Formula; Space group; Method; Result
IrNbPtTa; Pmmm; r²SCAN; heat of formation -0.7 eV/atom
La2MnSi2; C2/m; r²SCAN; "number of electrons in occupied 5d states per La atom 2.2; mean energy of the filled lanthanum 5d states measured from the Fermi level -1.99 eV; number of electrons in occupied 4f states per La atom 0.2; mean energy of the filled lanthanum 4f states measured from the Fermi level -1.48 eV; number of electrons in occupied 3d states per Mn atom 5.5; mean energy of the filled manganese 3d states measured from the Fermi level -3.13 eV"
AgCa2FeO3Se; P4/nmm; r²SCAN; "bulk-to-shear modulus ratio 2.07; speed of longitudinal sound waves 5.61 km/s; transverse acoustic velocity 3.04 km/s; average elastic wave velocity vm 3.39 km/s; Debye temperature (ΘD) 409 K; minimal lattice thermal conductivity (k_min) 1.1 W/(m·K)"
Mg2NiRh; P4/mmm; r²SCAN; heat of formation -0.3 eV/atom
AlLaSr; P63/mmc; r²SCAN; DOS at EF 0.23 per eV per atom
IrSn2Sr; Cmcm; r²SCAN; DOS at EF with SOC 0.44 per eV per atom
CuPd3S; P21; r²SCAN; heat of formation -0.2 eV/atom
BrIK; I4/mmm; r2SCAN + spin-orbit coupling; bandgap (r2SCAN, SOC included) 1.75 eV